Relaxed structures from a DFT study of Ag at the coincidence interface of Cu(111) with N-terminated wurtzite AlN(000-1)

They can include metastable forms and reference structures, such as a clean host or a free molecule. Learned potentials proposed many of the starting structures, and made any amorphous part.

A periodic cell (Al36Cu88N36), relaxed in r2SCAN with the first 31 atoms held:
160
Lattice="8.849 2.1896 0 -6.3207 6.5687 0 0 0 24.7168" pbc="T T T"
N 1.268 1.197 20.802
N 4.221 1.946 20.802
N 7.165 2.668 20.793
N -0.849 3.388 20.788
N 2.096 4.128 20.802
N 5.052 4.867 20.788
N -2.939 5.585 20.788
N -0.002 6.317 20.793
N 2.95 7.044 20.793
Al 0.83 2.898 21.421
Al 3.788 3.657 21.421
Al -4.21 4.382 21.43
Al 6.73 4.368 21.43
Al -1.256 5.09 21.43
Al 1.677 5.837 21.444
Al -3.354 7.285 21.421
Al -0.411 8.023 21.444
Al 2.526 8.738 21.444
Cu -1.247 3.169 23.728
Cu 5.062 5.321 23.728
Cu -2.551 5.35 23.728
Cu -0.003 0.985 23.821
Cu 6.315 3.136 23.768
Cu 0.018 5.347 23.768
Cu 2.548 5.335 23.821
Cu -5.069 5.356 23.768
Cu -1.281 7.52 23.821
Cu 1.264 7.533 23.75
Cu 2.514 0.971 23.884
Cu 3.793 3.137 23.884
Cu 1.278 3.162 23.884
Cu -3.801 4.606 1.123
Cu -1.266 4.62 1.123
Cu 6.328 4.607 1.123
Cu -0.009 2.426 1.175
Cu 2.528 2.421 1.217
Cu 5.07 2.412 1.189
Cu 7.583 2.414 1.167
Cu 1.265 4.628 1.19
Cu 3.801 4.614 1.175
Cu -5.072 6.793 1.188
Cu -2.529 6.791 1.175
Cu 0.006 6.803 1.167
Cu 2.522 6.805 1.167
Cu -1.274 1.688 3.221
Cu 1.254 1.687 3.24
Cu 3.795 1.683 3.24
Cu 6.321 1.684 3.237
Cu -2.531 3.878 3.192
Cu -0.011 3.88 3.221
Cu 2.526 3.885 3.24
Cu 5.059 3.883 3.222
Cu -3.793 6.06 3.221
Cu -1.263 6.062 3.222
Cu 1.262 6.071 3.237
Cu 3.793 6.073 3.222
Cu 2.521 8.256 3.237
Cu -0.009 0.963 5.298
Cu 2.517 0.957 5.29
Cu 3.794 3.145 5.289
Cu 6.316 3.148 5.295
Cu -1.272 3.154 5.287
Cu 1.261 3.157 5.291
Cu -5.062 5.34 5.295
Cu -2.534 5.334 5.287
Cu -0.002 5.34 5.296
Cu 2.529 5.342 5.297
Cu 5.058 5.34 5.287
Cu -1.268 7.524 5.297
Cu 1.26 7.529 5.301
Cu 0.011 2.428 7.341
Cu 2.522 2.414 7.348
Cu 3.789 4.582 7.34
Cu -2.554 6.802 7.341
Cu 5.061 2.413 7.365
Cu 7.591 2.411 7.359
Cu -3.808 4.59 7.354
Cu -1.275 4.618 7.355
Cu 1.254 4.614 7.367
Cu 6.331 4.602 7.354
Cu -5.069 6.785 7.364
Cu -0.009 6.806 7.361
Cu 2.513 6.784 7.359
Cu -1.201 1.677 9.393
Cu 1.283 1.651 9.43
Cu 3.805 1.72 9.429
Cu -2.532 3.874 9.437
Cu -0.046 3.897 9.43
Cu 2.485 3.868 9.43
Cu 5.096 3.896 9.425
Cu -3.799 6.015 9.425
Cu 3.749 6.006 9.391
Cu -1.298 6.124 9.393
Cu 6.358 1.73 9.456
Cu 1.197 6.073 9.458
Cu 2.543 8.191 9.455
Cu 0.019 0.832 11.434
Cu 2.649 0.838 11.417
Cu 1.102 3.095 11.418
Cu 3.831 3.31 11.418
Cu -3.965 4.443 11.4
Cu 6.544 4.549 11.401
Cu -1.323 4.835 11.401
Cu 2.414 5.375 11.435
Cu -1.173 7.601 11.436
Cu 1.261 7.52 11.558
N 8.812 2.196 13.233
N 1.719 5.851 13.23
N -0.42 7.976 13.231
N 0.847 2.916 13.322
N 3.796 3.63 13.321
N -4.206 4.38 13.3
N 6.725 4.37 13.3
N -1.259 5.082 13.3
N -3.381 7.287 13.322
Al 7.125 2.667 13.834
Al 0.015 6.28 13.836
Al 2.97 7.074 13.836
Al 1.253 1.208 13.873
Al 4.215 1.925 13.873
Al -0.848 3.381 13.858
Al 2.113 4.132 13.873
Al 5.047 4.864 13.858
Al -2.938 5.586 13.858
N 1.257 1.203 15.781
N 4.219 1.931 15.781
N 7.151 2.658 15.755
N -0.844 3.387 15.779
N 2.107 4.132 15.781
N 5.05 4.859 15.779
N -2.944 5.588 15.778
N 0.011 6.308 15.755
N 2.949 7.058 15.755
Al 0.841 2.911 16.372
Al 3.794 3.639 16.372
Al 6.735 4.364 16.362
Al -1.259 5.094 16.362
Al 1.693 5.836 16.37
Al 4.635 6.565 16.362
Al -3.373 7.286 16.372
Al -0.419 8.007 16.369
Al 2.516 8.75 16.369
N 0.844 2.908 18.286
N 3.79 3.639 18.286
N 6.737 4.365 18.276
N -1.259 5.097 18.276
N 1.689 5.832 18.28
N 4.633 6.564 18.276
N -3.371 7.29 18.286
N -0.421 8.014 18.28
N 2.523 8.749 18.28
Al 1.263 1.203 18.883
Al 4.217 1.937 18.883
Al 7.16 2.665 18.881
Al -0.847 3.392 18.872
Al 2.105 4.128 18.883
Al 5.054 4.861 18.872
Al -2.945 5.585 18.872
Al 0.002 6.313 18.881
Al 2.95 7.049 18.881
